DFT results

r2SCAN run on Ag3Cu3P2S8 (P1), (011) surface, ending in Ag over S and CuS, from the bulk band edges finished: valence band maximum below the vacuum level = 5.21 eV
r2SCAN+rVV10 run on triclinic Sm(IO₃)₃·2H₂O(100) surface (P1̄), top layer a half layer of O, then a half layer of O and O finished: surface energy γ = 0.51 J/m2
HSE06 run on cubic Y₂O₃, Al_{Y} center finished: spin magnetic moment in the +2 charge state = 2 μB, spin magnetic moment in the +1 charge state = 1 μB, spin magnetic moment in the 0 charge state = 0 μB, spin magnetic moment in the -1 charge state = 1 μB
PBE0 run on alpha-Al₂O₃ (R3̄c), C_{Al}–La_{Al} pair (remark: C_Al–La_Al(-4) has rearranged away from the named sites; the host may rearrange around C_Al–La_Al(-4); C_Al–La_Al(-4) may not be converged; C_Al–La_Al(-5) can rearrange into a lower defect; C_Al–La_Al(-5) has rearranged away from the named sites; the host may rearrange around C_Al–La_Al(-5); C_Al–La_Al(-5) may not be converged) finished: (4-/5-) transition level above the valence band = 7.14 eV